Simulation summary

[r²SCAN] monoclinic Ag3 Hf2 In2 (space group No. 12): imaginary part of the dielectric constant due to interband transitions at 3 eV = 15, imaginary part of the dielectric constant due to interband transitions at 5 eV = 7.9
[r²SCAN] orthorhombic Fe1 Rh6 Ti5 (space group No. 71): ρ × λ (worst axis) = 28.4 ×10⁻¹⁶ Ω m², transport spin polarization Pt = 16 %
[r2SCAN+rVV10] NH4OsCl6 (space group P-1): ΔHf = -0.7 eV atom⁻¹
[r2SCAN+U] monoclinic Br4 Cs2 O2 Pu1 (space group No. 14): number of 2p electrons per oxygen atom in filled states = 4.1, mean energy of the filled oxygen 2p states measured from the valence band edge = -3.74 eV, number of 4p electrons per bromine atom in filled states = 5.5, mean energy of the filled bromine 4p states measured from the valence band edge = -0.81 eV
[r2SCAN+rVV10] cubic K8 P4 Sn1 (space group No. 227): energy above hull (E_hull) = 0.0 meV per atom, crystal binding energy relative to isolated atoms = 2.41 eV atom⁻¹, mass density = 2.17 g/cm³, formation energy with SOC = -0.483 eV atom⁻¹
[r²SCAN] tetragonal Ba2 Ga4 Pt3 Rh1 (space group No. 115): ΔHf = -0.8 eV atom⁻¹
[r²SCAN] tetragonal Au5 Bi4 Cu1 (space group No. 79): avg. Bader charge (Cu) = 0.19 e, avg. Bader charge (Au) = -0.48 e, avg. Bader charge (Bi) = 0.55 e
[r2SCAN+U+rVV10] K2MoBr4Cl2 (space group C2/m): ΔHf = -1.4 eV atom⁻¹
[HSE] triclinic PdC10N2H8Br2Cl2 (space group No. 2): computed energy gap = 4.1 eV
[r²SCAN] tetragonal In1 Nb3 Ta2 (space group No. 123): closest Ta–Nb contact distance = 2.83 angstrom, closest Nb–In contact distance = 2.95 angstrom
[r²SCAN] K2La2Ti3O10 (space group I4/mmm): average QTAIM atomic volume of K = 18.7 Å³, average QTAIM atomic volume of La = 17.4 Å³, average QTAIM atomic volume of Ti = 6.8 Å³, average QTAIM atomic volume of O = 13.1 Å³
[r²SCAN] LaTiP2 (space group R-3m): occupied P 3p band centre relative to EF = -3.07 eV
[r²SCAN] TbNi2B2C (space group I4/mmm): imaginary part of the dielectric constant due to interband transitions at 0.5 eV = 24, imaginary part of the dielectric constant due to interband transitions at 0.75 eV = 24, imaginary part of the dielectric constant due to interband transitions at 1 eV = 18, imaginary part of the dielectric constant due to interband transitions at 1.25 eV = 15, imaginary part of the dielectric constant due to interband transitions at 1.5 eV = 17, imaginary part of the dielectric constant due to interband transitions at 2 eV = 18
[r²SCAN] orthorhombic Ru1 Si1 Ta1 (space group No. 62): plasma frequency ωp = 3.14 eV, RMS Fermi velocity = 2.92 ×10⁵ m/s, product of resistivity and mean free path = 16.0 ×10⁻¹⁶ Ω m², plasma frequency along the direction where it is lowest = 2.51 eV, Drude plasma energy (maximum over directions) = 3.80 eV, figure of merit ρλ along the optimal transport axis = 12.1 ×10⁻¹⁶ Ω m²
[r2SCAN+U+rVV10] monoclinic I4 Mg1 Ti1 (space group No. 10): mean atomic volume = 35 Å^3/atom
[r²SCAN] tetragonal In1 Sn1 Sr2 (space group No. 123): electric field gradient (EFG) Vzz at strontium nuclei = -1.26 ×10²¹ V/m², electric field gradient asymmetry η at the strontium nucleus = 0.60, abs(CQ) for Sr = 9.27 MHz, highest Sr NQR frequency = 1.50 MHz, electric field gradient (EFG) Vzz at indium nuclei = -5.13 ×10²¹ V/m², electric field gradient asymmetry η at the indium nucleus = 0.00
[r²SCAN] La5Au2In (space group I4/mcm): net μ_spin (SOC) = 1.20 μB per formula unit
[r2SCAN+rVV10] monoclinic Cs1 Sb1 Se3 Sn1 (space group No. 11), 121Sb Mössbauer spectrum: isomer shift (IS) at the Sb site relative to InSb = -8.08 mm/s, Sb Mössbauer quadrupole coupling constant e²qQ = 2.03 mm/s, electric field gradient (EFG) Vzz at antimony nuclei = -4.63 ×10²¹ V/m², electric field gradient asymmetry η at the antimony nucleus = 0.07
[r2SCAN+rVV10] C15H19AuClN3O (space group P21): energy above hull (E_hull) = 201 meV per atom, crystal binding energy relative to isolated atoms = 4.68 eV atom⁻¹, mass density = 2.07 g/cm³, formation energy with SOC = -0.115 eV atom⁻¹
[HSE] monoclinic Li1 Se2 Tl1 Zn1 (space group No. 12): computed energy gap = 2.1 eV
[r2SCAN shifted to the HSE06 gap] trigonal Cd1 Mg1 S2 (space group No. 156): zero-frequency electronic refractive index = 2.12, electronic part of the relative permittivity (εel) = 4.48, refractive index at 589 nm = 2.21, long-wavelength refractive-index anisotropy = 0.017, birefringence at a wavelength of 589 nm = 0.014, Abbe number = 16
[HSE] NaTlCaO3 (space group P21/m): computed min. direct gap = 2.36 eV, computed Eg^SOC = 2.22 eV, computed spin-orbit-corrected direct band-gap energy = 2.36 eV
[r2SCAN+rVV10] cubic Cl6 In2 Li1 Sc1 (space group No. 225): density of states effective mass for electrons = 9.0 mₑ, effective density of states for electrons at T = 300 K = 6.8e+20 cm⁻³, energy offset of the second conduction band from the first = 0.00 eV, hole mass = 0.90 mₑ, hole DOS mass mdh = 2.2 mₑ, effective valence band density of states (300 K) = 8.2e+19 cm⁻³
[r²SCAN] trigonal Ge1 I1 O6 Rb1 (space group No. 149): ΔHf = -1.1 eV atom⁻¹
[r²SCAN] tetragonal As3 Ga1 Ni12 (space group No. 123): avg. Bader charge (Ni) = 0.00 e, avg. Bader charge (Ga) = 0.44 e, avg. Bader charge (As) = -0.15 e
[r²SCAN] orthorhombic Cu1 La2 Sn3 (space group No. 69): mean atomic volume = 27 Å^3/atom
[r2SCAN + spin-orbit coupling] tetragonal Ga1 Rh2 Sb1 Ta2 (space group No. 122): r2SCAN band gap with spin-orbit coupling = 0.88 eV
[r2SCAN+U] FeNbMoO6 (space group P42nm): effective mass of electrons in the (001) plane = 2.4 mₑ, me* along c = 15 mₑ
[r²SCAN] monoclinic Al1 Ba1 Pt2 Sn1 (space group No. 11): DOS at the Fermi level = 0.63 per eV per atom
[HSE] monoclinic Ce1 Pu1 Se4 Y2 (space group No. 10): computed energy gap = 0.0 eV
[r2SCAN+rVV10] CsAuUTe3 (space group Cmcm): ΔHf = -1.0 eV atom⁻¹
[r²SCAN] orthorhombic Ca3 Li2 N6 (space group No. 51): shear modulus of elasticity = 42.0 GPa, modulus of elasticity = 106 GPa, Poisson's coefficient ν = 0.26, mass density = 2.67 g/cm³, bulk modulus = 71.8 GPa, universal anisotropy index (5G_V/GR + KV/KR − 6) = 0.42